hexafluorobutadiene adsorbed on a free monolayer of MoS2, with one top S in 16 missing, molecular adsorbate, areal density 0.72 nm⁻² by r²SCAN+rVV10 -> deformation energy of the surface 0.00 eV, adsorbate deformation energy 0.00 eV, interaction energy of adsorbate and substrate frozen in their adsorbed geometries -0.48 eV, nonlocal dispersion contribution to the adsorption energy -0.35 eV
Si2Cl6 on clean Rh(111), molecular adsorbate, areal density 1.01 nm⁻² by r²SCAN+rVV10 (remark: at best metastable, as a reacted form is lower in r2SCAN+rVV10) -> deformation energy of the surface 0.12 eV, adsorbate deformation energy 0.51 eV, interaction energy of adsorbate and substrate frozen in their adsorbed geometries -1.69 eV, nonlocal dispersion contribution to the adsorption energy -0.93 eV
W(CO)6 adsorbed on bare monoclinic ZrO2(-111), coverage 0.75 per nm², intact by r²SCAN+rVV10 -> deformation energy of the surface 1.63 eV, adsorbate deformation energy 2.20 eV, interaction energy of adsorbate and substrate frozen in their adsorbed geometries -5.30 eV, nonlocal dispersion contribution to the adsorption energy -0.63 eV
MoCl5 on fluorinated α-Al2O3(0001) with 15.3 bridging F/nm², molecular adsorbate, areal density 0.73 nm⁻² by r²SCAN+rVV10 -> deformation energy of the surface 0.00 eV, adsorbate deformation energy 0.05 eV, interaction energy of adsorbate and substrate frozen in their adsorbed geometries -0.47 eV, nonlocal dispersion contribution to the adsorption energy -0.36 eV, change in vibrational zero-point energy (ZPE) due to adsorption 0.02 eV, top harmonic vibrational wavenumber of the adsorbate 468 cm⁻¹
NH3 adsorbed on chlorinated rutile TiO2(110), with 2.6 terminal Cl and 2.6 bridging Cl per nm², coverage 0.87 per nm², intact by r²SCAN+rVV10 -> deformation energy of the surface 0.33 eV, adsorbate deformation energy 0.01 eV, interaction energy of adsorbate and substrate frozen in their adsorbed geometries -1.95 eV, nonlocal dispersion contribution to the adsorption energy -0.20 eV, change in vibrational zero-point energy (ZPE) due to adsorption 0.13 eV, top harmonic vibrational wavenumber of the adsorbate 3550 cm⁻¹
CH4 adsorbed on the clean MgO(100) surface, molecular adsorbate, areal density 0.71 nm⁻² by r²SCAN+rVV10 -> deformation energy of the surface 0.00 eV, adsorbate deformation energy 0.00 eV, interaction energy of adsorbate and substrate frozen in their adsorbed geometries -0.18 eV, nonlocal dispersion contribution to the adsorption energy -0.09 eV, change in vibrational zero-point energy (ZPE) due to adsorption 0.03 eV, top harmonic vibrational wavenumber of the adsorbate 3146 cm⁻¹
SiH4 on the unpassivated, W-terminated (0001) surface of WC, molecular adsorbate, areal density 1.14 nm⁻² by r²SCAN+rVV10 (remark: at best metastable, as a reacted form is lower in r2SCAN+rVV10) -> deformation energy of the surface 0.11 eV, adsorbate deformation energy 1.89 eV, interaction energy of adsorbate and substrate frozen in their adsorbed geometries -5.02 eV, nonlocal dispersion contribution to the adsorption energy -0.30 eV, change in vibrational zero-point energy (ZPE) due to adsorption 0.00 eV, top harmonic vibrational wavenumber of the adsorbate 2228 cm⁻¹
OH on clean Cu(100), molecular adsorbate, areal density 0.99 nm⁻² by r²SCAN+rVV10 -> deformation energy of the surface 0.10 eV, adsorbate deformation energy 0.01 eV, interaction energy of adsorbate and substrate frozen in their adsorbed geometries -3.55 eV, nonlocal dispersion contribution to the adsorption energy -0.13 eV, change in vibrational zero-point energy (ZPE) due to adsorption 0.12 eV, top harmonic vibrational wavenumber of the adsorbate 3722 cm⁻¹
BuOH adsorbed on bare Co(0001), molecular adsorbate, areal density 1.19 nm⁻² by r²SCAN+rVV10 -> deformation energy of the surface 0.08 eV, adsorbate deformation energy 0.04 eV, interaction energy of adsorbate and substrate frozen in their adsorbed geometries -1.12 eV, nonlocal dispersion contribution to the adsorption energy -0.45 eV
InCl3 adsorbed on hydroxylated β-Ga2O3(010), with 5.8 terminal OH and 5.8 bridging OH per nm², coverage 0.73 per nm², intact by r²SCAN+rVV10 -> deformation energy of the surface 1.29 eV, adsorbate deformation energy 1.38 eV, interaction energy of adsorbate and substrate frozen in their adsorbed geometries -5.40 eV, nonlocal dispersion contribution to the adsorption energy -0.54 eV, change in vibrational zero-point energy (ZPE) due to adsorption 0.03 eV, top harmonic vibrational wavenumber of the adsorbate 356 cm⁻¹
TiCl4 on clean Ru(0001), molecular adsorbate, areal density 0.99 nm⁻² by r²SCAN+rVV10 -> deformation energy of the surface 0.21 eV, adsorbate deformation energy 3.42 eV, interaction energy of adsorbate and substrate frozen in their adsorbed geometries -7.16 eV, nonlocal dispersion contribution to the adsorption energy -0.84 eV, change in vibrational zero-point energy (ZPE) due to adsorption 0.00 eV, top harmonic vibrational wavenumber of the adsorbate 316 cm⁻¹
SiCl4 adsorbed on InP(100)-(2×2), ending in P dimers with one H each, coverage 0.72 per nm², intact by r²SCAN+rVV10 (remark: at best metastable, as a reacted form is lower in r2SCAN+rVV10) -> deformation energy of the surface 0.00 eV, adsorbate deformation energy 0.01 eV, interaction energy of adsorbate and substrate frozen in their adsorbed geometries -0.49 eV, nonlocal dispersion contribution to the adsorption energy -0.34 eV, change in vibrational zero-point energy (ZPE) due to adsorption 0.01 eV, top harmonic vibrational wavenumber of the adsorbate 619 cm⁻¹
CO2 on clean Mo(110), molecular adsorbate, areal density 0.89 nm⁻² by r²SCAN+rVV10 (remark: at best metastable, as a reacted form is lower in r2SCAN+rVV10) -> deformation energy of the surface 0.28 eV, adsorbate deformation energy 5.21 eV, interaction energy of adsorbate and substrate frozen in their adsorbed geometries -7.26 eV, nonlocal dispersion contribution to the adsorption energy -0.27 eV, change in vibrational zero-point energy (ZPE) due to adsorption -0.02 eV, top harmonic vibrational wavenumber of the adsorbate 1067 cm⁻¹
MoO2Cl2 on the pristine bixbyite Y2O3 (111) surface, molecular adsorbate, areal density 0.52 nm⁻² by r²SCAN+rVV10 (remark: partly dissociated, with a bond stretched by over 18%; at best metastable, as a reacted form is lower in r2SCAN+rVV10) -> deformation energy of the surface 1.95 eV, adsorbate deformation energy 2.97 eV, interaction energy of adsorbate and substrate frozen in their adsorbed geometries -8.28 eV, nonlocal dispersion contribution to the adsorption energy -0.44 eV, change in vibrational zero-point energy (ZPE) due to adsorption 0.03 eV, top harmonic vibrational wavenumber of the adsorbate 1026 cm⁻¹
octafluorocyclobutane adsorbed on TiN(111), with a full layer of O in the places of the next N, and H on one O in three, molecular adsorbate, areal density 1.08 nm⁻² by r²SCAN+rVV10 (remark: an idealized termination) -> deformation energy of the surface 0.00 eV, adsorbate deformation energy 0.01 eV, interaction energy of adsorbate and substrate frozen in their adsorbed geometries -0.50 eV, nonlocal dispersion contribution to the adsorption energy -0.32 eV
GeCl4 adsorbed on hydroxylated m-HfO2(-111), 2.3 terminal + 2.3 bridging OH nm⁻², molecular adsorbate, areal density 0.76 nm⁻² by r²SCAN+rVV10 (remark: at best metastable, as a reacted form is lower in r2SCAN+rVV10) -> deformation energy of the surface 1.99 eV, adsorbate deformation energy 3.07 eV, interaction energy of adsorbate and substrate frozen in their adsorbed geometries -6.59 eV, nonlocal dispersion contribution to the adsorption energy -0.57 eV, change in vibrational zero-point energy (ZPE) due to adsorption 0.03 eV, top harmonic vibrational wavenumber of the adsorbate 372 cm⁻¹
TiBr4 adsorbed on α-cristobalite SiO2(101) with 2.4 OSiMe3 and 2.4 OH per nm², coverage 0.61 per nm², intact by r²SCAN+rVV10 (remark: distant slab atoms move, so it may depend on the cell's size; one of several forms of this termination) -> deformation energy of the surface 0.42 eV, adsorbate deformation energy 0.56 eV, interaction energy of adsorbate and substrate frozen in their adsorbed geometries -1.54 eV, nonlocal dispersion contribution to the adsorption energy -0.75 eV, change in vibrational zero-point energy (ZPE) due to adsorption 0.02 eV, top harmonic vibrational wavenumber of the adsorbate 377 cm⁻¹
SiH2Cl2 on clean W(110), molecular adsorbate, areal density 0.88 nm⁻² by r²SCAN+rVV10 (remark: at best metastable, as a reacted form is lower in r2SCAN+rVV10) -> deformation energy of the surface 0.16 eV, adsorbate deformation energy 2.58 eV, interaction energy of adsorbate and substrate frozen in their adsorbed geometries -5.87 eV, nonlocal dispersion contribution to the adsorption energy -0.46 eV, change in vibrational zero-point energy (ZPE) due to adsorption -0.04 eV, top harmonic vibrational wavenumber of the adsorbate 1650 cm⁻¹
PhSH adsorbed on Si0.5Ge0.5(100)-(2×1), with one H on each dimer atom, molecular adsorbate, areal density 0.82 nm⁻² by r²SCAN+rVV10 (remark: one random arrangement of the alloy) -> deformation energy of the surface 0.01 eV, adsorbate deformation energy 0.00 eV, interaction energy of adsorbate and substrate frozen in their adsorbed geometries -0.43 eV, nonlocal dispersion contribution to the adsorption energy -0.30 eV
AlEt3 adsorbed on a free monolayer of h-BN, coverage 0.74 per nm², intact by r²SCAN+rVV10 -> deformation energy of the surface 0.04 eV, adsorbate deformation energy 0.05 eV, interaction energy of adsorbate and substrate frozen in their adsorbed geometries -0.79 eV, nonlocal dispersion contribution to the adsorption energy -0.43 eV
SiH3(NMe2) adsorbed on amorphous InGaZnO4 with 6.9 OH per nm², molecular adsorbate, areal density 0.86 nm⁻² by r²SCAN+rVV10 (remark: partly dissociated, with a bond stretched by over 18%; one small patch, and a learned potential made the glass; the surface is metastable, as it has a lower form) -> deformation energy of the surface 1.91 eV, adsorbate deformation energy 2.78 eV, interaction energy of adsorbate and substrate frozen in their adsorbed geometries -6.02 eV, nonlocal dispersion contribution to the adsorption energy -0.44 eV
HfCp(NMe2)3 adsorbed on Si(111), with one CH3 on each top Si atom, molecular adsorbate, areal density 0.87 nm⁻² by r²SCAN+rVV10 -> deformation energy of the surface 0.01 eV, adsorbate deformation energy 0.03 eV, interaction energy of adsorbate and substrate frozen in their adsorbed geometries -0.58 eV, nonlocal dispersion contribution to the adsorption energy -0.48 eV
ZnCl2 on the wurtzite ZnO (10-10) surface, bare, molecular adsorbate, areal density 0.75 nm⁻² by r²SCAN+rVV10 -> deformation energy of the surface 1.08 eV, adsorbate deformation energy 0.81 eV, interaction energy of adsorbate and substrate frozen in their adsorbed geometries -4.83 eV, nonlocal dispersion contribution to the adsorption energy -0.36 eV, change in vibrational zero-point energy (ZPE) due to adsorption 0.02 eV, top harmonic vibrational wavenumber of the adsorbate 329 cm⁻¹
SiMe3(NHSiMe3) adsorbed on β-Si3N4(0001) with 6.0 OH and 6.0 NH per nm², molecular adsorbate, areal density 0.67 nm⁻² by r²SCAN+rVV10 (remark: the surface is metastable, as it has a lower form) -> deformation energy of the surface 0.18 eV, adsorbate deformation energy 0.09 eV, interaction energy of adsorbate and substrate frozen in their adsorbed geometries -1.13 eV, nonlocal dispersion contribution to the adsorption energy -0.50 eV
Ru(EtCp)2 adsorbed on bare bixbyite In2O3(111), coverage 0.56 per nm², intact by r²SCAN+rVV10 -> deformation energy of the surface 0.08 eV, adsorbate deformation energy 0.03 eV, interaction energy of adsorbate and substrate frozen in their adsorbed geometries -1.50 eV, nonlocal dispersion contribution to the adsorption energy -0.67 eV
HBr on H-terminated 4H-SiC(0001), all top-layer Si dangling bonds capped by H, molecular adsorbate, areal density 1.02 nm⁻² by r²SCAN+rVV10 -> deformation energy of the surface 0.00 eV, adsorbate deformation energy 0.00 eV, interaction energy of adsorbate and substrate frozen in their adsorbed geometries -0.13 eV, nonlocal dispersion contribution to the adsorption energy -0.09 eV, change in vibrational zero-point energy (ZPE) due to adsorption 0.02 eV, top harmonic vibrational wavenumber of the adsorbate 2548 cm⁻¹
NO adsorbed on the clean RuAl(110) surface, molecular adsorbate, areal density 1.00 nm⁻² by r²SCAN+rVV10 (remark: at best metastable, as a reacted form is lower in r2SCAN+rVV10) -> deformation energy of the surface 0.29 eV, adsorbate deformation energy 0.01 eV, interaction energy of adsorbate and substrate frozen in their adsorbed geometries -3.14 eV, nonlocal dispersion contribution to the adsorption energy -0.12 eV, change in vibrational zero-point energy (ZPE) due to adsorption 0.08 eV, top harmonic vibrational wavenumber of the adsorbate 1828 cm⁻¹
imidazole adsorbed on diamond(100)-(2×1), with one H on each dimer atom, molecular adsorbate, areal density 0.99 nm⁻² by r²SCAN+rVV10 -> deformation energy of the surface 0.00 eV, adsorbate deformation energy 0.00 eV, interaction energy of adsorbate and substrate frozen in their adsorbed geometries -0.37 eV, nonlocal dispersion contribution to the adsorption energy -0.26 eV
AlMe3 adsorbed on Ge(111) with one H on each top Ge atom, molecular adsorbate, areal density 0.80 nm⁻² by r²SCAN+rVV10 -> deformation energy of the surface 0.02 eV, adsorbate deformation energy 0.04 eV, interaction energy of adsorbate and substrate frozen in their adsorbed geometries -0.51 eV, nonlocal dispersion contribution to the adsorption energy -0.25 eV
BMe3 adsorbed on bare CoSi2(111), ending in a Si-Co-Si trilayer, coverage 0.91 per nm², intact by r²SCAN+rVV10 -> deformation energy of the surface 0.00 eV, adsorbate deformation energy 0.01 eV, interaction energy of adsorbate and substrate frozen in their adsorbed geometries -0.40 eV, nonlocal dispersion contribution to the adsorption energy -0.28 eV
EtOH adsorbed on GaN(0001), with NH2 on three in four of the top Ga atoms and NH3 on the rest, molecular adsorbate, areal density 0.95 nm⁻² by r²SCAN+rVV10 (remark: the slab has an unscreened polarization field) -> deformation energy of the surface 0.11 eV, adsorbate deformation energy 0.02 eV, interaction energy of adsorbate and substrate frozen in their adsorbed geometries -0.61 eV, nonlocal dispersion contribution to the adsorption energy -0.19 eV
AlMe3 adsorbed on hydroxylated rutile SnO2(110), with 4.7 terminal OH and 4.7 bridging OH per nm², molecular adsorbate, areal density 0.78 nm⁻² by r²SCAN+rVV10 (remark: at best metastable, as a reacted form is lower in r2SCAN+rVV10) -> deformation energy of the surface 0.48 eV, adsorbate deformation energy 0.42 eV, interaction energy of adsorbate and substrate frozen in their adsorbed geometries -2.21 eV, nonlocal dispersion contribution to the adsorption energy -0.33 eV